Simulation summary

- amorphous 5:1:3 indium-gallium-zinc oxide, O atom (bonded to 4 In; 3.16 Å from the defect) at an O vacancy holding one H (charge +1; as H on metal; the missing O was bonded to 3 In and 1 Zn; nearest metals In at 2.0 Å, In at 2.2 Å, Zn at 2.2 Å, In at 2.7 Å and In at 3.5 Å): LAK on r2SCAN geometries (remark: such values missed their lab check; a learned potential made the glass; the sign means little, as η is near 1) quadrupole coupling C_Q of ¹⁷O -1.26 MHz
- low-density a-InGaZnO4 (ρ = 5.24 g/cm³), O atom (bonded to 1 Ga and 3 Zn; to 1 Ga and 2 Zn without the defect; 3.20 Å from the defect) at an O vacancy holding two H (charge 0; as two H on metals; the missing O was bonded to 2 Ga and 2 Zn; nearest metals Ga at 1.8 Å, Zn at 2.1 Å, Ga at 2.7 Å, Zn at 2.7 Å and Zn at 3.6 Å): LAK on r2SCAN geometries (remark: such values missed their lab check; a learned potential made the glass; includes a lasting rearrangement of the glass) quadrupole coupling C_Q of ¹⁷O -2.53 MHz